Calculated properties

formula  space group  system  functional  remark  result
scheelite-type zirconium orthogermanate  -  point defect Ni_Ge, 1 in 4  DFT (PBEsol)  doubtful  substitution energy 5.05 eV
Rh₈Co(110) surface  No. 139  11.3 Å film  r2SCAN meta-GGA  not the ground state  density of states within about 0.2 eV of the Fermi energy 1.418 states/eV per atom; near-EF spin polarization 0.57 %; maximum spin magnetic moment on a single atom 2.289 Bohr magnetons